Computed values

Zn3PdGa2Al3 (P-62m, no. 189)
functional: PBEsol
lowest optical phonon frequency at Γ (imaginary shown as negative): 48.80 cm^-1

H8NC3Cl (P21/c, no. 14), [010] axis strained by +2.4%, remaining dimensions unchanged
functional: r2SCAN
lowest optical phonon frequency at Γ (imaginary shown as negative): 34.80 cm^-1
one-third of the trace of the high-frequency dielectric tensor: 2.410
orientationally averaged refractive index in the long-wavelength limit: 1.553

C18Cl12 (C2/c, no. 15)
functional: rVV10
lowest optical phonon frequency at Γ (imaginary shown as negative): 18.63 cm^-1

Nb3Se (Pm-3n)
functional: PBEsol
lowest optical phonon frequency at Γ (imaginary shown as negative): 113.5 cm^-1

C2H3AuClN (P21/m, no. 11), P = 2 GPa
functional: HSE06+D3(BJ)
lowest optical phonon frequency at Γ (imaginary shown as negative): 29.70 cm^-1

MoCo5Pt6 (Immm, no. 71)
functional: SevenNet-l3i5 (machine-learned potential)
lowest optical phonon frequency at Γ (imaginary shown as negative): 63.84 cm^-1

Ba2PtPdSi4 (Amm2, no. 38)
functional: MACE-MPA-0 (machine-learned potential)
lowest optical phonon frequency at Γ (imaginary shown as negative): 24.16 cm^-1

Pd4Cu5 (Immm, no. 71)
functional: MACE-MPA-0 (machine-learned potential)
lowest optical phonon frequency at Γ (imaginary shown as negative): 32.67 cm^-1

AlB2-type CrB2 (P6/mmm, no. 191), biaxially strained by +3% in the (0001) plane
functional: r2SCAN
remark: doubtful
lowest optical phonon frequency at Γ (imaginary shown as negative): 394.5 cm^-1

alpha-Y2Si2O7, uniaxial [001] strain of -1%
functional: PBEsol
lowest optical phonon frequency at Γ (imaginary shown as negative): 51.89 cm^-1
one-third of the trace of the high-frequency dielectric tensor: 3.563
orientationally averaged refractive index in the long-wavelength limit: 1.888
experimental value: unstrained Y2Si2O7 (phase not stated): refractive index = 1.731 (at 589 nm, least principal value)

PbCu3O2Se2 (Fmm2, no. 42)
functional: SevenNet-l3i5 (machine-learned potential)
lowest optical phonon frequency at Γ (imaginary shown as negative): 13.18 cm^-1

IrCo3Si8 (Cmmm, no. 65)
functional: SevenNet-0 (machine-learned potential)
lowest optical phonon frequency at Γ (imaginary shown as negative): -55.45 cm^-1

Ge7Si6C (R3m, no. 160)
functional: MACE-MPA-0 (machine-learned potential)
lowest optical phonon frequency at Γ (imaginary shown as negative): 41.23 cm^-1

TiIr2 (Cmcm, no. 63)
functional: SevenNet-0 (machine-learned potential)
remark: doubtful: it relaxed to a cell whose proportions differ from the given one's by over 8%
lowest optical phonon frequency at Γ (imaginary shown as negative): 39.79 cm^-1

LiAg2SbSe4 (P-42m)
functional: PET-OMat-S (machine-learned potential)
lowest optical phonon frequency at Γ (imaginary shown as negative): 11.55 cm^-1

Co4PtNi (Pmm2, no. 25)
functional: EAM (force field)
lowest optical phonon frequency at Γ (imaginary shown as negative): 63.72 cm^-1

C3H3IN2O3 (P21/m, no. 11)
functional: HSE06+D3(BJ)
lowest optical phonon frequency at Γ (imaginary shown as negative): 29.78 cm^-1

Lu2GeSe (R-3m, no. 166)
functional: PET-OMat-S (machine-learned potential)
lowest optical phonon frequency at Γ (imaginary shown as negative): 89.43 cm^-1

C3H12GaN (R3m, no. 160), P = 2 GPa
functional: r²SCAN+D3(BJ)
lowest optical phonon frequency at Γ (imaginary shown as negative): -132.8 cm^-1

In2PdHg2Cl8 (C2/m, no. 12)
functional: rVV10
lowest optical phonon frequency at Γ (imaginary shown as negative): 28.36 cm^-1

NbCo6Al5 (Cmmm, no. 65)
functional: SevenNet-l3i5 (machine-learned potential)
lowest optical phonon frequency at Γ (imaginary shown as negative): 118.3 cm^-1

CdZn3S3Se (Amm2, no. 38)
functional: PET-MAD-S 1.6 (machine-learned potential)
lowest optical phonon frequency at Γ (imaginary shown as negative): 40.39 cm^-1

Al4Bi3Sb (I4mm, no. 107)
functional: HSE06
remark: doubtful: it relaxed to a cell whose proportions differ from the given one's by over 8%
lowest optical phonon frequency at Γ (imaginary shown as negative): -32.73 cm^-1

Mg4PtRh (Cmmm, no. 65)
functional: PET-OMat-S (machine-learned potential)
lowest optical phonon frequency at Γ (imaginary shown as negative): 105.3 cm^-1

C16H20S2 (P-1, no. 2), P = 2 GPa
functional: r²SCAN+D3(BJ)
lowest optical phonon frequency at Γ (imaginary shown as negative): 62.70 cm^-1

Ti6NbWFe4 (I4/mmm, no. 139)
functional: PET-OMat-S (machine-learned potential)
lowest optical phonon frequency at Γ (imaginary shown as negative): 98.03 cm^-1

ordered Ta1.5Nb1.5W (Imm2, no. 44)
functional: PET-OMat-S (machine-learned potential)
lowest optical phonon frequency at Γ (imaginary shown as negative): 70.11 cm^-1

Cs3AsS4 (I-43m)
functional: PBEsol
lowest optical phonon frequency at Γ (imaginary shown as negative): 34.87 cm^-1
one-third of the trace of the high-frequency dielectric tensor: 3.773
orientationally averaged refractive index in the long-wavelength limit: 1.942
linear birefringence (e-ray index minus o-ray index): 0.000

ordered Si0.375Ge0.625 (P-43m, no. 215)
functional: PET-OMat-S (machine-learned potential)
lowest optical phonon frequency at Γ (imaginary shown as negative): 89.35 cm^-1

Ru7Pt (P-6m2)
functional: GFN1-xTB (tight binding)
lowest optical phonon frequency at Γ (imaginary shown as negative): 18.96 cm^-1

CoAuCu2In8 (I4/mmm, no. 139)
functional: HSE06
lowest optical phonon frequency at Γ (imaginary shown as negative): 62.00 cm^-1

CO2 (Pnma, no. 62), P = 2 GPa
functional: rev-vdW-DF2
remark: doubtful: the pseudopotential, basis or grid may have caused an error
lowest optical phonon frequency at Γ (imaginary shown as negative): -125.6 cm^-1